Calculated properties

Crystal; Space group; Case; Theory; Remark; Result
OH-terminated amorphous Al₂O₃ (7.2 OH nm⁻²); -; "reaction C2H5S2* + H* → ethanedithiol at a full inhibitor layer of 1,2-ethanedithiol (bound by ethanedithiol + OH* → C2H5S2* + H2O; 2.7 per nm²), 1.11 nm² periodic slab model"; r²SCAN+rVV10; "one patch of a glass that a learned potential made; the reference surface relaxed to a lower form; the slab has a lower form"; "H–S separation at the saddle point for the bond that forms 1.58 Å; d_TS(O–H) of the bond cleaved in the reaction 1.27 Å; S-Al interatomic distance at the TS geometry (shorter of two bonds broken in the reaction) 2.61 Å; longer of the two scissile S–Al bond lengths in the TS geometry 2.83 Å; lower limit of the transition-state imaginary frequency 737 cm^-1; zero-point energy change from the reactant state to the transition state -0.15 eV"
monoclinic HfO₂; No. 14; point defect Tiᵢ, charge +3, spin 1/2, about C1 symmetry, nucleus: O with 1 Ti at 1.97 Å and 3 Hf at 2.14 to 2.23 Å, 1.97 Å from the atom with the most spin; r²SCAN on HSE06 geometries; -; "quadrupolar coupling constant χ of oxygen-17 -1.21 MHz; local spin population from Voronoi analysis 0.026 electrons"